- Hf2Sr3O7 [Cmc21]: r2SCAN static dielectric constant κ 25.0
- Gd2O3 [C2/m]: r2SCAN, with HSE06's ε∞ static dielectric constant κ 24.4; vs observed: Gd2O3 (Ia-3): static permittivity 23
- YAlN2 [P3121]: HSE06 static dielectric constant κ 17.5
- W2NdPrN6 [Pc]: r2SCANh static dielectric constant κ 56.8
- InGa7N8 [Cm]: r2SCANh static dielectric constant κ 10.0
- cinnabar-type HgSe: HSEsol static dielectric constant κ 27.4; vs observed: HgSe (zinc blende, F-43m): static permittivity 25.6 (300 K)
- NbLiO2F2 [P21]: r2SCANh static dielectric constant κ 34.8
- CsRb2Hf3Ge3TaO16 [Cmc21]: r2SCANh static dielectric constant κ 14.1